According to PET-MAD-S 1.6 (machine-learned potential), Pd2LaBaP2 in C2/m, #12 has a cell volume per atom of 23 Å³ per atom. According to r2SCAN meta-GGA, RuIr3O8 in R-3, #148 has a cell volume per atom of 10 Å³ per atom. According to r2SCAN meta-GGA, NiPt3Ta in C2/c, #15 has a cell volume per atom of 15 Å³ per atom. According to HSE06 hybrid DFT, SrCaO2 in I41/amd has a cell volume per atom of 16 Å³ per atom.